DFT results

The reaction O-H* + Hf(NEt2)4 → O-Hf(NEt2)3* + HNEt2 (first ligand exchange) on α-cristobalite SiO2(101) with 4.9 Q3 silanols (single Si-OH) per nm² (1.63 nm² cell) was studied in ωB97M-V//r²SCAN+rVV10 (remark: not checked against measurements; includes a rearrangement after desorption; other bonds change too), where its energy required to desorb the gaseous product equals -0.44 eV.